{"formula": "TiW", "sg": "#65", "case": "+3.6% shear strain between [010] and [100]", "xc": "GGA-PBEsol", "lowest optical phonon frequency at Γ (imaginary shown as negative) [cm^-1]": 152.4}